- cubic Ba2SrSO6 in No. 225: PET-OMAD-S (machine-learned potential) bulk modulus 120 GPa
- monoclinic Ta2VCrCo2 in No. 12: PET-OMat-S (machine-learned potential) bulk modulus 204 GPa
- SrBaO4 in C2/m: PET-MAD-S 1.6 (machine-learned potential) bulk modulus 78 GPa
- tetragonal MgAl2Se4 in No. 111: DFT (PBEsol) bulk modulus 41 GPa
- triclinic BaBO3 in No. 1: DFT (PBEsol) bulk modulus 44 GPa
- tetragonal CaScRh2 in No. 123: PET-OMat-S (machine-learned potential) bulk modulus 88 GPa
- CaY2Pt2Au in I4mm: PET-MAD-S 1.6 (machine-learned potential) bulk modulus 74 GPa
- monoclinic Cu4SnGeS6 in No. 8: DFT (PBEsol) bulk modulus 82 GPa
- rhombohedral In5P3Sb2 in No. 160: PET-OMAD-S (machine-learned potential) bulk modulus 53 GPa
- tetragonal Cr4Ir3Rh in No. 139: HSE06 hybrid DFT bulk modulus 335 GPa
- Cd2ZnSeTe2 in Cm: DFT (PBEsol) bulk modulus 48 GPa
- tetragonal AgHg2InTe4 in No. 121: DFT (PBEsol) bulk modulus 43 GPa
- trigonal CsNa2I3 in No. 164: DFT (PBEsol) bulk modulus 14 GPa
- rhombohedral Cd4SnSe2Te3 in No. 160: PET-OMAD-S (machine-learned potential) bulk modulus 55 GPa
- Sr2CuO2I in R-3m: r2SCAN meta-GGA bulk modulus 50 GPa
- orthorhombic TiTaMo2 in No. 47: SevenNet-l3i5 (machine-learned potential) bulk modulus 192 GPa